Within PBEsol, MgFeC2O6 (space group #148) is found to have a bulk elastic modulus of 119 GPa. Within r2SCAN, VAu (space group #123) is found to have a bulk elastic modulus of 193 GPa. WGe4C5 (space group R3m) was studied in PET-OMAD-S (machine-learned potential), where its bulk elastic modulus equals 189 GPa. Within PBEsol, AgLiWO4 (space group #82) (with the lattice vectors of NaLiWO4) is found to have a bulk elastic modulus of 35 GPa. Within r2SCAN, PdNi3 (space group #139) is found to have a bulk elastic modulus of 205 GPa. Within PET-MAD-S 1.6 (machine-learned potential), Ta5W4Mo (space group P4/mmm) is found to have a bulk elastic modulus of 185 GPa. TiPd5Si (space group #123) was studied in optB88-vdW, where its bulk elastic modulus equals 173 GPa. Ni5Au2Sb (space group I4/mmm) was studied in MACE-MPA-0 (machine-learned potential), where its bulk elastic modulus equals 158 GPa.